| formula | case | method | remark | result |
|---|---|---|---|---|
| bare monoclinic HfO2(001) | ordered monolayer of the thiol C8H18S (R-SH → RS* + H*, R = octyl, H* on a surface anion) | BEEF-vdW on rev-vdW-DF2 geometries | not checked against measurements; a small difference, which magnifies errors; at one density or more, includes a rearrangement of the surface | reaction energy per additional molecule as coverage goes from 2.53 to 3.79 nm⁻² (negative if favourable) -1.0 eV |
| bare Cu(100) | ordered monolayer of the carboxylic acid C9H18O2 (R-COOH → RCOO* + ½ H2, R = octyl) | r2SCAN+rVV10 on rev-vdW-DF2 geometries | not checked against measurements; a small difference, which magnifies errors | reaction energy per additional molecule as coverage goes from 3.94 to 4.51 nm⁻² (negative if favourable) -1.6 eV; reaction energy per additional molecule as coverage goes from 4.51 to 5.26 nm⁻² (negative if favourable) -1.8 eV |